DFT results

Within MACE-MPA-0 (machine-learned potential), monoclinic La2 Ni1 Pt1 Sn1 (Pm) is found to have a mixing energy relative to La₂Ni₂Sn and La₂Pt₂Sn in the Cmmm structure of -12.64 meV/atom.